Simulation summary

When a C atom (in CH3; bonded to 3 H, and to O of the surface) of reacted CH2 (turned into CH3 (with H from the slab, on O)) on α-cristobalite SiO2(101) with 4.9 single silanols per nm² (coverage 0.61 per nm²) is calculated with PBEsol ΔSCF on r²SCAN+rVV10 geometries (remark: not checked against measurements; other products may be lower), the XPS chemical shift of C 1s vs. C bonded to 4 H in CH4(g) is 1.43 eV.

When a C atom (bonded to 3 H and Si; one of 3 alike) of intact adsorbed SiMe3F on clean Ru(0001) surface (adsorbed at an areal density of 0.99/nm²) is calculated with RPBE ΔSCF on r²SCAN+rVV10 geometries (remark: not checked against measurements; at best metastable, as a reacted form is lower), the core-level C 1s binding-energy shift (relative to C bonded to 3 H and Si in gaseous SiMe3F, after adding the adsorbate-free surface's work function) is -1.10 eV.

We ran HSE06 ΔSCF on r²SCAN+rVV10 geometries on a C atom (in C2H4O2; bonded to 2 O and C, and to Si of the surface) of reacted acetic acid (inserted into a surface Si-Si bond) on hydrogen-passivated Si(100)-2×1 surface with a single H on every dimer atom (adsorbed at an areal density of 0.85/nm²) (remark: not checked against measurements; other products may be lower) and found that its C 1s CLS vs. the C site with 2 O and one C as bonded neighbors in gas-phase AcOH is -3.42 eV.

When a C atom (in CHO2; bonded to H and 2 O) of reacted HCOOH (split into CHO2 (on Hf) and H (on O)) on clean (-111)-oriented monoclinic HfO2 surface (adsorbed at an areal density of 0.76/nm²) is calculated with PBEsol ΔSCF on r²SCAN+rVV10 geometries (remark: not checked against measurements; other products may be lower; less sure, as electrons probably drifted into a level that the hole pulls down), the C 1s XPS chemical shift with respect to C bound to H and 2 O in gas-phase HCOOH is -1.66 eV.

We ran r²SCAN ΔSCF on r²SCAN+rVV10 geometries on a C atom (in C4H10O3P; bonded to 3 H and C) of reacted BuPO3H2 (split into C4H10O3P (on Zr) and H (on O)) on ZrO2(-111) (monoclinic, hydroxylated, bridging OH at 4.5 nm⁻²) (adsorbed at an areal density of 0.75/nm²) (remark: not checked against measurements; other products may be lower) and found that its core-level C 1s binding-energy shift (relative to C bonded to 3 H and C in gaseous BuPO3H2) is -0.93 eV, its initial-state part of the C 1s shift (relative to C bonded to 3 H and C in gaseous BuPO3H2) is -0.06 eV and its final-state (screening) part of the C 1s shift (relative to C bonded to 3 H and C in gaseous BuPO3H2) is -0.87 eV.

We ran HSE06 ΔSCF on r²SCAN+rVV10 geometries on a C atom (bonded to 3 H and N; one of 2 alike) of intact adsorbed HNMe2 on amorphous InGaZnO4 with 6.9 OH per nm² (coverage 0.86 per nm²) (remark: not checked against measurements; one small patch, and a learned potential made the glass; the surface is metastable, as it has a lower form) and found that its core-level C 1s binding-energy shift (relative to C bonded to 3 H and N in gaseous HNMe2) is -0.34 eV.

When a C atom (bonded to 3 H and Al; one of 3 alike) of intact adsorbed AlMe3 on AlN(0001) with its top Al layer fully capped by NH2 and NH3 in a 3:1 ratio (adsorbed at an areal density of 1.00/nm²) is calculated with r²SCAN ΔSCF on r²SCAN+rVV10 geometries (remark: not checked against measurements; the slab has an unscreened polarization field), the shift in C 1s binding energy from that of C bonded to 3 H and Al in gaseous trimethylaluminum (TMA) is -2.44 eV, the initial-state C 1s binding-energy shift vs. C bound to 3 H and Al in gas-phase trimethylaluminum is -1.31 eV and the final-state (screening) part of the C 1s shift (relative to C bonded to 3 H and Al in gaseous AlMe3) is -1.13 eV.

When a C atom (bonded to O and Ru; one of 2 alike) of intact adsorbed RuCpEt(CO)2 on amorphous Al2O3 with a surface OH density of 7.2 nm⁻² (adsorbed at an areal density of 0.90/nm²) is calculated with HSE06 ΔSCF on r²SCAN+rVV10 geometries (remark: not checked against measurements; one small patch, and a learned potential made the glass; the surface is metastable, as it has a lower form), the core-level C 1s binding-energy shift (relative to C bonded to O and Ru in gaseous RuCpEt(CO)2) is -0.05 eV.